Simulation summary

We ran r²SCAN on FeIr5Al6 in Cmmm (element: Ir) and found that its mean Ir 4f7/2 core-level shift due to screening is 0.45 eV.